Simulation summary

r²SCAN+D3(BJ)+SOC gives HfTiS2Se2 [P-3m1] (external pressure of 6 GPa) a DOS within ~0.2 eV of EF of 0.148 states/eV per atom.